Computed values

NiSc4N3 [P63/mmc] | r2SCAN | E_form: -1.62 eV atom⁻¹
WRe2C2 [P63/mmc] | r2SCAN | E_form: -0.10 eV atom⁻¹
Os₂GaGe₂ [P-4c2, No. 116] | r2SCAN | E_form: 0.02 eV atom⁻¹
LuCuO₃ [Pbcm, No. 57] | r2SCAN+U+rVV10 | E_form: -2.28 eV atom⁻¹
YZrRh [Pnma] | PBEsol | E_form: -0.62 eV atom⁻¹
Ir₂CoGa [Fm-3m, No. 225] | r2SCAN | E_form: -0.19 eV atom⁻¹
Rb2CuScCl6 [Fm-3m] | r2SCAN+U+rVV10 | E_form: -2.06 eV atom⁻¹
NaBa4Be2Zr2B6O18ICl2 [P42nm] | PBEsol | E_form: -2.74 eV atom⁻¹